Computed values

When one indium atom incorporated on the titanium sublattice of Al₃Ti at 1.3 Å below the aluminum-terminated (110) face (In moves off-site on relaxation) is calculated with rev-vdW-DF2 (remark: not fully relaxed), the height h of In above the top atoms of the bare surface is 0.15 Å, the In displacement from the ideal lattice site is 1.40 Å, the distance from the indium atom to its nearest aluminum neighbor is 2.81 Å, the q_Bader(In) is -0.61 e and the maximum host-atom displacement Δr_max is 0.35 Å. We ran r2SCAN meta-GGA on an O atom (bonded to 1 Ga and 2 Zn; 3.55 Å from the defect) at an O vacancy holding two H (charge 0; as two H on metals; the missing O was bonded to 2 Ga and 1 Zn; nearest metals Ga at 1.7 Å, Zn at 1.9 Å, Ga at 2.9 Å, Zn at 3.4 Å and Zn at 3.6 Å) in amorphous GaZnO_x (Ga/Zn = 1/5) (remark: such values missed their lab check; a learned potential made the glass; includes a lasting rearrangement of the glass) and found that its C_Q (e²qQ/h) of ¹⁷O is 4.19 MHz and its η_Q is 0.68.